formula	symmetry	case	functional	remark	result	experimental value
Mg6AuAg	I4/mmm	-	DFT-PBEsol	-	volume 19.1 Å³/atom	-
LaN	P63mc	using the AcN cell parameters	MACE-MPA-0 (machine-learned potential)	-	lowest optical phonon at the zone centre (negative if imaginary) 81.11 cm⁻¹	-
fergusonite YNbO4	C2/c	under an applied pressure of 5 GPa	PET-OMAD-S (machine-learned potential)	-	enthalpy relative to the P-4m2 structure -186.4 meV/atom	-
InP	R-3m	-	RPBE+D3	-	computed smallest direct gap 0.678 eV	InP (zincblende, F-43m): band gap 1.34 eV (300 K)
Sn2O3	P21/c	-	DFT-PBE	-	volume 14.5 Å³/atom	-
Ni3Zn	Pm-3m	-	r2SCAN+rVV10	-	volume 11.0 Å³/atom	-
Li2CdSnGa2	R3m	-	MACE-MPA-0 (machine-learned potential)	-	energy of formation -0.18 eV/atom	-
TaWC2	P3m1	-	DFT-PBE	-	lattice constant a 3.310 Å; lattice constant c 5.702 Å; density 11.93 g/cm³; mean distance to the nearest neighbour 2.040 Å; shortest distance from C to its first shell of neighbours 2.006 Å; longest distance from C to its first shell of neighbours 2.087 Å	-
HfRhGe	P-62m	under an applied pressure of 6 GPa	DFT-PBEsol	-	computed band gap 0.00 eV	-
LaGaO3	P63/mmc	-	DFT-PBE	-	density 5.886 g/cm³; mean distance to the nearest neighbour 2.039 Å; lattice constant a 3.832 Å; lattice constant c 11.39 Å; mean distance from the La site to its 6 nearest neighbours 2.426 Å	LaGaO3 (perovskite, Pnma): density 7.208 g/cm³ (from unit-cell volume)
TaNb2P3	Fdd2	+1.5% [010]/[001] shear strain	DFT-PBE	-	computed band gap 0.00 eV	-
L10 PtZn	P4/mmm	-	DFT (r2SCAN)	doubtful: it includes the strain energy of another functional's geometry	energy of formation -0.62 eV/atom	-